{"compound": "S grain boundary diffusion along the Σ9 (221)[1-10] symmetric tilt boundary in fcc Ir", "method": "r2SCAN", "remark": "this method missed its lab check", "segregation energy from its most stable site in bulk Ir (negative if bound) [eV]": -1.55}